Calculated properties

Formula; Functional; Remark; Result
a single Co adatom on Al(111); r2SCAN+rVV10; functionals disagree on its spin; "nearest-neighbour distance to Al at the preferred adsorption site 2.38 Å; adatom height at the lowest-energy site, relative to the outermost atom of the clean surface 1.64 Å; adatom spin moment magnitude (Hirshfeld) at the preferred adsorption site 1.95 Bohr magnetons"
a single H adatom on bare AlN(10-10); r2SCAN+rVV10; -; "shortest distance to an Al atom at the transition state of the lowest-barrier hop 1.84 Å; height h at the TS of the most favorable hop, above the top atom of the clean surface 1.08 Å; Bader partial charge at the lowest-barrier hop's transition state -0.38 e; absolute Hirshfeld spin moment of the adatom at the saddle point of the easiest hop 0.27 Bohr magnetons"